{"formula": "BaPbZr2O6", "sg": "P4/mmm", "case": "P = 6 GPa", "xc": "GGA-PBEsol", "computed electronic band gap [eV]": 3.42}